Computed values

Within r²SCAN with semicore states, an O atom (bonded to 1 In, 1 Ga and 1 Zn at 1.86 to 2.17 Å) in amorphous InGaZnO4 of low density (5.24 g/cm³) (defect-free, quenched sample 4) (remark: such values missed their lab check; a learned potential made the glass) is found to have a ¹⁷O quadrupolar coupling constant C_Q of 6.11 MHz.